Simulation summary

Calculations on ScAlO3 perovskite (Pnma) with HSE06 yield a theoretical band-gap energy of 6.62 eV.

With r2SCANh, we obtain for rhombohedral Ga₁₅Al₁₆Ge₂As₃₁ (R3m) a net magnetic moment μ of 0.00 μB/atom.

Calculations on DyPaO4 (Fd-3m) with r2SCAN yield a B0 of 207 GPa.

Calculations on Cu3Sn2Si3P6 (I-43m) with r2SCAN+rVV10 yield a net magnetic moment μ of 0.00 μB/atom.

Calculations on tetragonal Lu₃SeS (P4/nmm) with r2SCAN+D4 yield a mean atomic volume of 22.8 Å3/atom.

With r2SCAN, we obtain for orthorhombic Ba₃O (C222₁) (remark: the magnetic order is undecided) a net magnetic moment μ of 0.04 μB/atom.

Calculations on trigonal Rb₆K₁₂Tm₅IrV₁₂O₄₈ (P3̄1m) with HSE06 (remark: 4f levels left out) yield a theoretical band-gap energy of 3.24 eV.

Calculations on rhombohedral BaSr₄O₅ (R3̄m) with HSE06 yield a theoretical minimum direct band gap of 4.50 eV.

With HSEsol, we obtain for monoclinic RaCd₁₈Zn₁₇Se₃₅S (Cm) an enthalpy of formation of -0.80 eV atom⁻¹.

Calculations on Li18(AsO5)(AsO4)5 (P1) with r2SCAN+rVV10 yield a mean atomic volume of 10.2 Å3/atom.

Calculations on Sc6Hf3C6Sb2 (P-31m) with r2SCAN yield a mean atomic volume of 16.7 Å3/atom.

Calculations on a (001) slab of monoclinic LiInHfZrS₆ (C2/c) with r2SCAN+rVV10 yield an ionization energy of 6.26 eV.

Calculations on a (111) slab of cubic Ni₂₀Zn₃B₆ (Fm3̄m) with RPBE yield a DFT-RPBE COOH adsorption energy of -0.83 eV, a DFT-RPBE HCOO adsorption energy of -1.27 eV and an E_ads(COOH) − E_ads(HCOO) (RPBE) of 0.45 eV.

Calculations on rhombohedral PbSnP₄N₈ (R3m) with r2SCAN+rVV10 yield a modulus of rigidity (G) of 63 GPa and a Young's modulus of 152 GPa.

With r2SCAN+D4, we obtain for V2AsTe3I (P3m1) a largest atomic magnetic moment of 2.56 μ_B, a μ0M of 0.00 T and a min(E_non-FM) − EFM of -96.5 meV per magnetic atom.

With G0W0 with spin-orbit coupling, we obtain for HfGe4O10 (Pnnm) a theoretical band-gap energy of 5.55 eV.

Calculations on monoclinic Ga₅Al₃GeO₁₄ (C2/m) with r2SCAN yield a B0 of 186 GPa.

Calculations on monoclinic Lu₉V₆C₁₄ (C2/m) with r2SCAN yield a mean atomic volume of 12.4 Å3/atom.

Calculations on rhombohedral KAcTe₂ (R3̄m) with r2SCAN+rVV10 yield a volumetric mass density of 5.31 g cm⁻³, an E_compound − E_competing phases of -107 meV per atom and an E_coh of 4.20 eV atom⁻¹.

Calculations on monoclinic WPt₃ (Cm) with r2SCAN yield a Debye-averaged speed of sound of 2.74 km s⁻¹, a longitudinal sound velocity along the fastest direction of 5.00 km s⁻¹, a minimum sound velocity over all directions of 1.99 km s⁻¹, a polycrystalline acoustic impedance of 99.5 MRayl and a minimum lattice thermal conductivity at room temperature (Cahill model) of 0.80 W/mK.

Calculations on NaLa10Ru6Rh4Si8O (Amm2) (no spin) with r2SCAN yield a volumetric mass density of 6.66 g cm⁻³, an E_coh of 5.63 eV atom⁻¹ and an electronic DOS g(EF) of 0.562 per eV per atom.

With r2SCAN+rVV10, against HSE06's band edges, we obtain for a H interstitial (Hᵢ) in orthorhombic SnSe (Pnma) a defect donor level below the conduction band edge of 0.12 eV, an acceptor ionisation energy (EA − EV) of 0.92 eV, a deepest defect energy level (above the VBM or below the CBM, whichever is closer) of 0.12 eV and a formation energy of H_i⁺ at the VBM of 1.03 eV.

With r2SCAN+rVV10, we obtain for Cs4Sn2Te7 (C2) an enthalpy of formation of -0.80 eV atom⁻¹.

Calculations on trigonal CaMgTe₂ (P3̄m1) with r2SCAN+rVV10 yield a net magnetic moment μ of 0.00 μB/atom.